{"compound": "cesium manganese trichloride", "space_group": "R3̄m, #166", "method": "r2SCAN+U+rVV10", "vibrational Helmholtz free energy at 50 K [meV atom⁻¹]": 23, "vibrational Helmholtz free energy at 100 K [meV atom⁻¹]": 17, "vibrational Helmholtz free energy at 200 K [meV atom⁻¹]": -9, "vibrational Helmholtz free energy at 298 K [meV atom⁻¹]": -46, "vibrational Helmholtz free energy at 600 K [meV atom⁻¹]": -203, "vibrational Helmholtz free energy at 1000 K [meV atom⁻¹]": -471}